{"formula": "D0a Cu3Ti", "xc": "r²SCAN", "lattice constant a [Å]": 4.270, "lattice constant b [Å]": 5.383, "lattice constant c [Å]": 4.385, "density [g/cm³]": 7.859, "mean distance to the nearest neighbour [Å]": 2.517, "shortest distance from Ti to its first shell of neighbours [Å]": 2.557}
{"formula": "BaCaS2", "sg": "No. 166", "xc": "r²SCAN", "lattice constant a [Å]": 4.275, "lattice constant c [Å]": 21.13, "density [g/cm³]": 3.599, "mean distance to the nearest neighbour [Å]": 2.980, "mean distance from S to its 6 nearest neighbours [Å]": 3.036}
{"formula": "Ge2Si", "sg": "Imm2", "case": "-1.5% uniaxial strain along [001]", "xc": "PBEsol", "lattice constant a [Å]": 3.966, "lattice constant b [Å]": 11.89, "lattice constant c [Å]": 5.494, "density [g/cm³]": 4.444, "mean distance to the nearest neighbour [Å]": 2.400, "shortest distance from Ge to its first shell of neighbours [Å]": 2.392}
{"formula": "TlScF6", "sg": "R-3", "xc": "r²SCAN", "remark": "doubtful: two programs disagree under PBEsol", "lattice constant a [Å]": 5.369, "lattice constant c [Å]": 14.71}